Calculated properties

| compound | symmetry | method | n(0) | clamped-ion dielectric permittivity ε(∞) | n(589 nm) | long-wavelength Δn | birefringence at 589 nm | Abbe's number |
|---|---|---|---|---|---|---|---|---|
| KPbAsF6 | P3 | r2SCAN shifted to the HSE06 gap + spin-orbit coupling | 1.67 | 2.79 | 1.69 | 0.039 | 0.043 | 41 |